According to r2SCAN+rVV10, the reaction Si-C + H2 → Si-H + H-C of one molecule with one Si-C bond in amorphous SiBCN (hydrogen content 8 at.%, cell composition Si₂₈B₂₄N₅₄C₈H₁₀) (reactant state with the molecule at one bond selected as typical: 1.96 Å long, 3 N and 1 C on the attacked Si, 1 B and 3 Si on the outgoing C, whose other bonds lie at 80°, 108° and 134° to it) (remark: the glass is a bond-switching model) has a net charge on the attacked Si by Bader partitioning of 3.00 e, a Bader charge on the leaving C atom of -2.65 e, a Bader charge q of the attacking H from the incoming molecule of -0.09 e and a Bader charge q(H) of the transferred atom of -0.06 e.